Calculated properties

## Al$_{2}$In$_{3}$PSb$_{4}$ [Cm, No. 8]
MACE-MPA-0 (machine-learned potential) results
elastic Debye temperature: 219.2 K

## AlZnPtRu(110) slab [F$\bar{4}$3m, No. 216], 17.0-Å-thick slab
r2SCAN+SOC results
surface energy: 2.10 J/m²

## SnMnTl$_{2}$Cl$_{6}$ [R$\bar{3}$, No. 148], Ga dopant on a Mn site (GaMn), 1/4 substitution
DFT (r2SCAN) results
remark: not the ground state
lattice constant a: 7.491 Å
lattice constant c: 17.62 Å
mean distance from the doped site to its 6 nearest neighbours: 2.523 Å
change in volume per atom: 0.054 %

## ZnGeN$_{2}$ [R3m, No. 160], neutral vacant Ge site (VGe), vs. pure elements, 28 atoms/cell
optB88-vdW results
remark: doubtful: it includes the strain energy of another functional's geometry
formation energy: 4.45 eV

## AlSc$_{3}$O [Pm$\bar{3}$m, No. 221], Ga dopant on an Al site (GaAl), 1/8 substitution
DFT-PBEsol results
substitution energy: -0.39 eV

## WCo2Al [P4/mmm], (110) surface, 5.7 Å film
DFT (r2SCAN) results
mean distance to the nearest neighbour: 2.456 Å
distance between the film's outermost nuclei: 4.204 Å
shortest distance between two atoms: 2.402 Å

## AgRh$_{4}$La$_{2}$As$_{3}$ [C222, No. 21]
DFT (LDA) results
density of states within about 0.4 eV of the Fermi level: 0.584 states/eV per atom

## Cs2Ni3S4 [P63/mmc], As substituting for S (site 1 of 2), 1 in 16
DFT-PBEsol results
remark: doubtful
substitution energy: 1.38 eV

## Nb$_{2}$Zr$_{2}$C$_{3}$(11$\bar{2}$0) slab [R$\bar{3}$m, No. 166], 8.0-Å-thick slab
DFT (r2SCAN) results
density of states within about 0.2 eV of the Fermi level: 0.582 states/eV per atom

## Ba2Bi2O2Te3 [C2/m], (010) surface, 6.5 Å film
DFT (r2SCAN) results
surface energy: 0.64 J/m²

## CoTi$_{3}$S$_{6}$ [R$\bar{3}$, No. 148], neutral vacant Ti site (VTi) (site 1 of 2), 30 atoms/cell
hybrid DFT (HSE06) results
remark: doubtful: the cells may be in different spin or electronic states, so their differences needn't come from the stated change
density of states within about 0.4 eV of the Fermi level: 0.263 states/eV per atom

## IrCoNi2Al4 [I4mm], (100) surface, 10.0 Å film
BEEF-vdW results
density of states within about 0.2 eV of the Fermi level: 0.511 states/eV per atom

## Cu$_{2}$Te [Cmcm, No. 63], two-dimensional crystal, 2-layer slab
rVV10 results
work function: 4.66 eV

## ZnCu$_{4}$Ca$_{2}$Ge$_{3}$ [P$\bar{4}$m2, No. 115], neutral vacant Ge site (VGe) (5-fold site), 30 atoms/cell
DFT-PBEsol results
density of states within about 0.4 eV of the Fermi level: 0.414 states/eV per atom

## CaNi4Sn2 [I4/mcm], Fe substituting for Ni, 1 in 16
DFT (r2SCAN) results
lattice constant a: 7.706 Å
lattice constant c: 7.745 Å
mean distance from the doped site to its 11 nearest neighbours: 2.711 Å
change in volume per atom: 1.120 %

## ReNbS$_{4}$ [P$\bar{1}$, No. 2]
PET-OMAD-S (machine-learned potential) results
remark: doubtful: it includes the strain energy of another functional's geometry
formation energy: -0.83 eV per atom